First-principles data

crystal  case  theory  remark  core-electron binding energy shift ΔCEBE of In 3d from the In mean in the defect-free film [eV]
amorphous form of InGaZnO$_4$  In atom (with a share of the trapped electrons; neighbours O at 2.14, 2.25, 2.26, 2.29 and 2.46 Å; nearest metal Zn at 2.69 Å; 1.94 Å from the defect) at an O vacancy (charge 0; the missing O was bonded to 1 In and 3 Zn; nearest metals Zn at 1.6 Å, Zn at 1.8 Å, In at 1.9 Å, Zn at 2.5 Å and Ga at 3.3 Å)  r2SCAN ΔSCF  not checked against measurements; a learned potential made the glass  -0.37